* BaCoSO in #11, substitutional La impurity at the Ba site, 1-in-8 replacement: r²SCAN net spin magnetization integrated over the cell 1 Bohr magnetons, maximum site-projected spin moment 2.273 Bohr magnetons
* SrV₃O₇ in #59, substitutional Fe impurity at the vanadium site (10-fold site), doped with 16.7% iron: GGA-PBEsol (remark: doubtful: the moment doesn't fit the electron count, so bands are partly filled on this k-mesh) net spin magnetization integrated over the cell 7.5 Bohr magnetons, maximum site-projected spin moment 3.323 Bohr magnetons
* GaAl5P5As in P3m1, neutral P vacancy (site 5 of 5), 48-atom cell: r²SCAN (remark: doubtful: the moment doesn't fit the electron count, so bands are partly filled on this k-mesh) net spin magnetization integrated over the cell 0.778 Bohr magnetons, maximum site-projected spin moment 0.073 Bohr magnetons
* InSiTe₃ in #162, substitutional Fe impurity at the In site, 1-in-6 replacement: rVV10 net spin magnetization integrated over the cell 1 Bohr magnetons, maximum site-projected spin moment 1.087 Bohr magnetons
* ReCl2Br2 in Immm, Se substituting for Cl, 1 in 12: r2SCAN+D3(BJ) net spin magnetization integrated over the cell 1 Bohr magnetons, maximum site-projected spin moment 1.198 Bohr magnetons
* Na2MnGeO4 in Pc, neutral Na vacancy (site 1 of 2), 32-atom cell: GGA-PBEsol net spin magnetization integrated over the cell 19 Bohr magnetons, maximum site-projected spin moment 3.883 Bohr magnetons
* K₂YSbS₄ in #10, neutral antisite Sb on the S sublattice (next to 2 Sb and 1 Y), supercell of 32 atoms: r²SCAN net spin magnetization integrated over the cell 1 Bohr magnetons, maximum site-projected spin moment 0.162 Bohr magnetons
* Hf₂Ti₃VN₆ in #6, neutral antisite vanadium on the Ti sublattice (site 1 of 3), supercell of 24 atoms: HSE (remark: doubtful) net spin magnetization integrated over the cell 3.961 Bohr magnetons, maximum site-projected spin moment 2.175 Bohr magnetons